Calculated properties

Within DFT (LDA), Te substituting for B in AlB2-type VB2 (P6/mmm) (2.08% Te) is found to have a density of states N(E) averaged over approximately E$_{F}$ ± 0.4 eV of 0.466 states/eV per atom.